Computed values

tetragonal CuTiSb(100) surface [#139], 11.6 Å thin film by r²SCAN => average distance from each atom to its closest neighbor 2.679 Å, extent of the slab's atomic coordinates along the surface normal 10.24 Å, minimum nearest-neighbour distance 2.491 Å
Li2NbO3 [C2/m], Cd substituting for Li (site 3 of 3), 1 in 12 by r²SCAN (remark: doubtful) => ΔE_sub 4.12 eV